Computed values

Ti₂NbCo₆Al₃ (Pmm2) by GAM -> DOS within ~0.4 eV of EF 0.823 states/eV per atom
Pd₃Cu₅ (Cmmm) by rSCAN -> DOS within ~0.4 eV of EF 0.460 states/eV per atom